Simulation summary

| Formula | Space group | Case | Method | Remark | Result |
|---|---|---|---|---|---|
| Ca2Ir4Ga3Al | P-4m2, No. 115 | zinc on the gallium site (4-fold site), 1 in 12 | GAM | doubtful: it includes the strain energy of another functional's geometry | substitutional energy 0.92 eV |
| Sc5Co4Sn | P4/mmm | (110) surface, 4.3 Å film | GGA-PBEsol | - | γ_surf 1.43 J/m² |
| beryllium diphosphide | P41212, No. 92 | - | r²SCAN | - | computed energy gap 1.55 eV |
| LaRh2Zn5(010) | Immm, No. 71 | 11.2 Å film | HSEsol | - | workfunction 3.94 eV |
| Au5CuNi3 | Fmm2, No. 42 | - | GGA-PBEsol | - | cell volume per atom 14.2 Å3/atom |
| calcium pyroniobate(110) | C2/m, No. 12 | 5.5 Å film | r2SCAN+rVV10 | - | ionization energy 7.20 eV |
| Ta4Mo3Ir | Pmmm, No. 47 | neutral vacancy on the iridium sublattice, 32-atom cell, from the pure elements | HSE | doubtful: it includes the strain energy of another functional's geometry | E_form 3.95 eV |
| Au2SnBi2 | P21/m | - | GGA-PBEsol | - | E_f -0.04 eV/atom |
| Sr3Ga3N5 | P-1, No. 2 | oxygen on the nitrogen site (site 2 of 5), 1 in 20 | r²SCAN | - | lattice parameter a 5.957 Å; lattice constant b 7.230 Å; unit-cell parameter c 8.691 Å; average bond length at the dopant site (2 nearest neighbors) 1.974 Å; atomic volume change ΔΩ/Ω0 1.056 % |
| Li2MnBr5 | Cm, No. 8 | cobalt on the manganese site, 1 in 4 | r²SCAN | - | substitutional energy 2.22 eV |
| BaTaRuAs2 | I-4m2, No. 119 | gallium on the arsenic site, 1 in 10 | r²SCAN | - | D(E) averaged from about 0.4 eV below to about 0.4 eV above EF 0.441 states/eV per atom |
| Ba3GeO(001) | Pnma, No. 62 | 14.9 Å film | r²SCAN | - | ionization energy 1.73 eV |
| MgCdS2 | Pna21 | (010) surface, 4.1 Å film | HSE12 | doubtful: it includes the strain energy of another functional's geometry | γ_surf 0.42 J/m² |
| Cd4HgZnS6 | P3m1, No. 156 | neutral cadmium self-interstitial, 36-atom cell | GGA-PBEsol | - | computed widest band gap in the vicinity of the Fermi level 0.645 eV; computed E_gap (HOMO-LUMO) 0.645 eV |
| Ag2HgGeSe2Te2 | Fmm2, No. 42 | - | r2SCAN+rVV10 | - | E_f -0.14 eV/atom |
| Co3Al4 | R-3m | (0001) surface, 12.8 Å film | HSE03 | - | D(E) averaged from about 0.2 eV below to about 0.2 eV above EF 0.560 states/eV per atom |
| L12 VRh3(311) | - | 4.5 Å film | HSE | - | workfunction 4.86 eV |
| Ca4Cu | Cc | - | r²SCAN | - | D(E) averaged from about 0.4 eV below to about 0.4 eV above EF 0.873 states/eV per atom |
| Au5Cu6Zn(001) | Immm, No. 71 | 5.9 Å film | r²SCAN | doubtful | workfunction 4.95 eV |
| FrCuF3(100) | I4/mcm, No. 140 | 9.9 Å film | GGA-PBEsol | doubtful | workfunction 5.85 eV |
| Si4CGe3(11-20) | P3m1, No. 156 | 9.2 Å film | rev-vdW-DF2 | doubtful: it includes the strain energy of another functional's geometry | γ_surf 0.56 J/m² |
| Zr2Sn | Pnma | - | HISS | - | computed energy gap 0.00 eV |
| HgZn2S3(11-20) | P3m1, No. 156 | 7.8 Å film | r2SCAN+SOC | doubtful: it includes the strain energy of another functional's geometry | γ_surf 0.36 J/m² |
| TaMo3S6Se2 | P-6m2, No. 187 | iodine on the selenium site, 1 in 8 | r2SCAN+D3(BJ)+SOC | doubtful: it includes the strain energy of another functional's geometry | substitutional energy 0.48 eV |
| TaNb2Si6 | C222, No. 21 | - | WC | - | D(E) averaged from about 0.2 eV below to about 0.2 eV above EF 0.369 states/eV per atom |
| HfZrVS6 | R3, No. 146 | neutral vanadium antisite on the hafnium site, 36-atom cell | rVV10 | - | D(E) averaged from about 0.4 eV below to about 0.4 eV above EF 0.440 states/eV per atom; spin polarization around the Fermi energy 81.03 %; total magnetic moment per cell 5.001 Bohr magnetons; maximum atom-resolved spin moment 1.317 Bohr magnetons |
| molybdenum digermanide(0001) | P6222, No. 180 | 13.5 Å film | r²SCAN | - | γ_surf 1.41 J/m² |
| plutonium triiodide | Cmcm, No. 63 | isolated sheet, 1 layer | rVV10 | doubtful | D(E) averaged from about 0.2 eV below to about 0.2 eV above EF 1.357 states/eV per atom; spin polarization around the Fermi energy 100 % |
| VSn2PtS7Te | Cm | - | PBEsol+DMFT | - | largest long-lived d-shell local moment in the paramagnetic state 1.814 Bohr magnetons; largest instantaneous d-shell moment m_inst 2.303 Bohr magnetons; quasiparticle mass enhancement 1/Z 3.078 |
| TaWMo3 | I4mm | V substituting for W, 1 in 5 | r2SCAN+SOC | - | D(E) averaged from about 0.4 eV below to about 0.4 eV above EF 0.407 states/eV per atom |
| HoAu2(001) | I4/mmm, No. 139 | 4.5 Å film | PBEsol+U | - | computed energy gap 0.00 eV |
| Fe12B5Si | Immm | neutral Fe vacancy (14-fold site), 36-atom cell | r2SCAN+rVV10 | doubtful: the cells may differ in a second way, such as a distortion that only some of them made, so their differences needn't come from the stated change | D(E) averaged from about 0.4 eV below to about 0.4 eV above EF 0.539 states/eV per atom; spin polarization around the Fermi energy -36.05 %; total magnetic moment per cell 52.58 Bohr magnetons; maximum atom-resolved spin moment 2.818 Bohr magnetons |